DFT results

DFT-r2SCAN gives the Pd-doped (202̄1)[12̄10] symmetric tilt GB in hcp Ru (solute at the Ru site with the most free volume, 1 atom per 0.72 nm²) (remark: this method missed its lab check) a ΔE_seg (bulk Ru substitutional reference, negative = exothermic segregation) of -0.58 eV.

RPBE predicts that germanium segregated at the Ru(0001)∥O-terminated α-quartz SiO₂(0001) coincidence interface (A = 0.82 nm² per solute, coincidence lattice of 13:4 surface meshes, azimuthal rotation 13.9°, SiO₂ strained by -0.9% and -0.9%) (remark: not checked against measurements; an idealized interface, with no sites tried inside the SiO2) has a minimum segregation energy over all sites, relative to a substitutional site in bulk Ru (negative if bound) of -1.06 eV.

DFT-r2SCAN predicts that indium at the coincidence interface joining Ru(0001) to β-Si₃N₄(0001) (A = 1.58 nm² per solute, coincidence lattice of 25:3 surface meshes, azimuthal rotation 30°, Si₃N₄ strained by 2.6% and 2.6%) (remark: not checked against measurements; an idealized interface, with no sites tried inside the Si3N4) has a minimum segregation energy over all sites, relative to a substitutional site in bulk Ru (negative if bound) of -1.59 eV.

DFT-r2SCAN predicts that magnesium at the coincidence-lattice interface between Ru(0001) and the N-terminated (0001) face of WC-type TaN (substitution at the most open Ru site, coverage one solute per 1.01 nm², 16 and 13 surface cells matched, relative rotation 13.9°, TaN strained 2.2% and 2.2%) (remark: not checked against measurements; an idealized interface, with no sites tried inside the TaN) has a ΔE_seg (bulk Ru substitutional reference, negative = exothermic segregation) of -0.33 eV.

RPBE+D4 predicts that tin at the coincidence interface joining Ru(0001) to a graphene bilayer (one solute atom per 0.82 nm², matched at 13:16 surface cells, rotated by 13.9°, graphene strained by -1% and -1%) (remark: not checked against measurements; an idealized interface, with no sites tried inside the graphene; its dispersion energy is unsure; its electronic state is unsure) has a minimum segregation energy over all sites, relative to a substitutional site in bulk Ru (negative if bound) of -1.77 eV.

RPBE predicts that S at the coincidence interface of Ru(0001) with N-terminated wurtzite AlN(000-1) (one solute atom per 0.76 nm², matched at 4:3 surface cells, rotated by 30°, AlN strained by 0.5% and 0.5%) (remark: not checked against measurements; an idealized interface, with no sites tried inside the AlN) has a minimum segregation energy over all sites, relative to a substitutional site in bulk Ru (negative if bound) of -2.21 eV.